Computed values

* tetragonal Zr4RhZn3 (No. 123): r²SCAN cell volume per atom 18 Å³ per atom
* orthorhombic Y2RhIrZn (No. 44): r²SCAN wavelength of the reflectance dip 490 nm, reflectance at the dip 44 %
* MnHfF6 (C2/m): r2SCAN+U+rVV10 ΔEf -3.6 eV atom⁻¹
* cubic Ti4Zn2N (No. 227): r²SCAN plasma energy ħω_p 1.56 eV, rms band velocity at the Fermi level 1.26 ×10⁵ m/s, ρλ 29.7 ×10⁻¹⁶ Ω m²